Computed values

## amorphous mixed oxide of indium, gallium and zinc in the atomic proportions 1:1:2, Ga atom (bonded to 5 O; 3.99 Å from the defect) at interstitial H (charge -1; as a hydroxyl; nearest metals Zn at 2.3 Å, Zn at 2.5 Å, Zn at 2.6 Å, In at 2.9 Å and Zn at 2.9 Å)
HSE06 on r2SCAN geometries results
remark: such values missed their lab check; a learned potential made the glass; it may ionize in a larger cell; metals trap two of the electrons, and in HSE06 such forms are almost never as stable as charge +1; includes a lasting rearrangement of the glass
quadrupole coupling C_Q of ⁷¹Ga: -23.1 MHz

## low-density amorphous InGaZnO₄ (5.53 g/cm³), Ga atom (bonded to 5 O; 3.78 Å from the defect) at interstitial H (charge -1; as H on metal; nearest metals In at 1.9 Å, In at 2.3 Å, Ga at 3.2 Å, In at 3.2 Å and In at 3.3 Å)
LAK on r2SCAN geometries results
remark: such values missed their lab check; a learned potential made the glass; usually not the lowest form at this charge; the sign means little, as η is near 1
quadrupole coupling C_Q of ⁷¹Ga: 6.4 MHz

## amorphous InGaO_x (In/Ga = 1/2), Ga atom (bonded to 5 O at 1.89 to 1.95 Å), pristine, quenched model 1
LAK on r2SCAN geometries results
remark: such values missed their lab check; a learned potential made the glass
quadrupole coupling C_Q of ⁷¹Ga: 17.1 MHz

## amorphous mixed oxide of indium, gallium and zinc in the atomic proportions 1:3:6, Ga atom (bonded to 4 O; 3.96 Å from the defect) at an O vacancy holding one H (charge -1; as H on metal; the missing O was bonded to 1 In, 1 Ga and 1 Zn; nearest metals Ga at 2.1 Å, Zn at 2.3 Å, Zn at 3.1 Å, In at 3.4 Å and Zn at 3.5 Å)
HSE06 on r2SCAN geometries results
remark: such values missed their lab check; a learned potential made the glass; it may ionize in a larger cell; metals trap two of the electrons, and in HSE06 such forms are almost never as stable as charge +1
quadrupole coupling C_Q of ⁷¹Ga: -19.3 MHz

## amorphous InGaO_x (In/Ga = 3/1), Ga atom (bonded to 4 O; 2.46 Å from the defect) at interstitial H (charge -1; as a hydroxyl; nearest metals Ga at 2.5 Å, Ga at 2.5 Å, In at 2.5 Å, In at 2.6 Å and In at 2.7 Å)
LAK on r2SCAN geometries results
remark: such values missed their lab check; a learned potential made the glass; metals trap two of the electrons, and in HSE06 such forms are almost never as stable as charge +1; the sign means little, as η is near 1
quadrupole coupling C_Q of ⁷¹Ga: -14.1 MHz

## amorphous GaZnO_x (Ga/Zn = 2/1), Ga atom (neighbours O at 1.85, 1.87 and 1.92 Å; H at 1.58 Å; nearest metal Zn at 2.81 Å; 1.58 Å from the defect) at an O vacancy holding one H (charge +1; as H on metal; the missing O was bonded to 2 Ga and 1 Zn; nearest metals Ga at 1.8 Å, Zn at 2.2 Å, Ga at 2.8 Å, Ga at 3.1 Å and Ga at 3.3 Å)
LAK on r2SCAN geometries results
remark: such values missed their lab check; a learned potential made the glass
quadrupole coupling C_Q of ⁷¹Ga: 19.1 MHz
field-gradient asymmetry η: 0.74

## amorphous mixed oxide of indium, gallium and zinc in the atomic proportions 2:1:2, Ga atom (bonded to 4 O; to 5 O without the defect; 2.18 Å from the defect) at an O vacancy holding two H (charge +2; as one H on metal and a hydroxyl; the missing O was bonded to 1 In, 1 Ga and 2 Zn; nearest metals Zn at 1.8 Å, Zn at 2.0 Å, Ga at 2.2 Å, In at 2.9 Å and Zn at 3.3 Å)
HSE06 on r2SCAN geometries results
remark: such values missed their lab check; a learned potential made the glass
quadrupole coupling C_Q of ⁷¹Ga: 46.5 MHz

## amorphous In-Ga-Zn oxide (In:Ga:Zn = 3:2:1), Ga atom (bonded to 5 O; to 6 O without the defect; 2.37 Å from the defect) at an O vacancy (charge 0; the missing O was bonded to 2 In and 2 Ga; nearest metals In at 1.9 Å, Ga at 2.2 Å, In at 2.3 Å, Ga at 2.4 Å and In at 2.9 Å)
HSE06 on r2SCAN geometries results
remark: such values missed their lab check; a learned potential made the glass
quadrupole coupling C_Q of ⁷¹Ga: -7.6 MHz

## amorphous mixed oxide of indium, gallium and zinc in the atomic proportions 1:3:2, Ga atom (bonded to 4 O at 1.81 to 1.92 Å) (the lower in coupling of 2 such), pristine, quenched model 5
LAK on r2SCAN geometries results
remark: such values missed their lab check; a learned potential made the glass
quadrupole coupling C_Q of ⁷¹Ga: 18.6 MHz

## amorphous GaZnO_x (Ga/Zn = 5/1), Ga atom (bonded to 4 O; 3.56 Å from the defect) at an O vacancy (charge 0; the missing O was bonded to 3 Ga; nearest metals Ga at 1.5 Å, Ga at 1.9 Å, Ga at 2.5 Å, Ga at 3.1 Å and Ga at 3.5 Å)
HSE06 on r2SCAN geometries results
remark: such values missed their lab check; a learned potential made the glass
quadrupole coupling C_Q of ⁷¹Ga: -17.6 MHz

## amorphous InGaO_x (In/Ga = 1/1), Ga atom (bonded to 5 O; 2.95 Å from the defect) at an O vacancy holding two H (charge 0; as two H on metals; the missing O was bonded to 1 In and 2 Ga; nearest metals Ga at 1.9 Å, Ga at 2.0 Å, In at 2.2 Å, In at 3.2 Å and Ga at 3.2 Å)
r2SCAN meta-GGA results
remark: such values missed their lab check; a learned potential made the glass
quadrupole coupling C_Q of ⁷¹Ga: -11.4 MHz
field-gradient asymmetry η: 0.77

## amorphous In-Ga oxide (In:Ga = 1:5), Ga atom (bonded to 6 O; 2.97 Å from the defect) at interstitial H (charge -1; as a hydroxyl; nearest metals Ga at 2.5 Å, In at 2.6 Å, Ga at 2.7 Å, Ga at 3.0 Å and Ga at 3.1 Å)
r2SCAN meta-GGA results
remark: such values missed their lab check; a learned potential made the glass; metals trap two of the electrons, and in HSE06 such forms are almost never as stable as charge +1
quadrupole coupling C_Q of ⁷¹Ga: -9.1 MHz
field-gradient asymmetry η: 0.70